First-principles data

According to HSE06, PdCl2 [R-3] has a calculated energy gap of 2.51 eV. According to HSE06, wurtzite-derived CdGeN$_2$ has a calculated energy gap of 2.24 eV.